Cd2PCl (space group R3m) was studied in PBEsol, where its enthalpy of formation equals -0.34 eV per atom.
Ti5Pt3 (space group #115) was studied in r2SCAN, where its lattice constant a equals 4.966 Å, its c-axis lattice parameter equals 5.067 Å, its density ρ equals 10.96 g/cm³ and its average nearest-neighbour interatomic distance equals 2.539 Å.
CuNCO (space group P21/m) was studied in HSE06+D3, where its V/N equals 14.5 Å³ per atom.
Within r2SCAN, Ba2SrRuSe6 (space group #87) is found to have a V/N of 29.0 Å³ per atom.
Within r2SCAN, PdCuPTe2 (space group #36) is found to have a density ρ of 6.916 g/cm³, an average nearest-neighbour interatomic distance of 2.503 Å, a lattice constant a of 4.003 Å, a b lattice parameter of 17.35 Å, a c-axis lattice parameter of 6.308 Å and an average Pd-site bond length (6 nearest neighbors) of 2.607 Å.
Within r2SCAN, Al5InP2As4 (space group #156) is found to have a strong optical absorption onset E_onset at 10 μm⁻¹ of 3.049 eV, a reflectivity R(λ = 589 nm) of 28.27 %, an optical constant n at 589 nm of 3.270, an extinction coefficient at 589 nm of 0.054, an optical constant n at 193 nm of 1.450 and an extinction coefficient at 193 nm of 2.810.
Hf2MoPb (space group #123) was studied in PBEsol+DMFT, where its largest lasting magnetic moment of any d shell in the paramagnetic regime equals 0.000 μB, its largest equal-time local magnetic moment of any d shell equals 1.658 μB and its quasiparticle mass enhancement equals 1.026.
Within r2SCAN, La5AgSe8 (space group #82) is found to have an electron effective mass m* of 0.75 m0.